DFT results

| formula | symmetry | method | result |
|---|---|---|---|
| In2BiTe | No. 63 | r²SCAN+rVV10 | ε2 at 0.5 eV excluding the intraband (Drude) term 29; ε2 at 0.75 eV excluding the intraband (Drude) term 24; ε2 at 1 eV excluding the intraband (Drude) term 19; ε2 at 1.25 eV excluding the intraband (Drude) term 24; ε2 at 1.5 eV excluding the intraband (Drude) term 22; ε2 at 2 eV excluding the intraband (Drude) term 26 |
| ScZr2Zn5 | I4/mmm | r²SCAN | ε2 at 3 eV excluding the intraband (Drude) term 17; ε2 at 5 eV excluding the intraband (Drude) term 8.7 |